DFT results

Calculations on Ca₃PI₃ [I4₁32] (evaluated at temperature T = 300 K) with r2SCAN+rVV10 yield a phonon frequency below which 50% of the heat is carried of 26 1/cm and a phonon frequency below which 90% of the heat is carried of 57 1/cm.
Calculations on grossular (Al₂Ca₃Si₃O₁₂) (evaluated at temperature T = 600 K) with r²SCAN yield a phonon frequency below which 50% of the heat is carried of 75 1/cm and a phonon frequency below which 90% of the heat is carried of 247 1/cm.